Computed values

crystal	space group	system	method	remark	equilibrium activation energy for diffusion by the Ta vacancy mechanism, relative to its most stable site (Ta-rich limit) [eV]	equilibrium activation energy for diffusion by the Ta vacancy mechanism, relative to its most stable site (N-rich limit) [eV]
TaN (tantalum nitride)	P-62m	Fe in solid solution, chemical potentials bounded by the elemental phases or spontaneous vacancy formation, competing compounds not considered	PBEsol on r2SCAN geometries	the same calculation in r2SCAN missed its lab check; may not be converged with the cell's size; this route is in doubt	6.81	4.12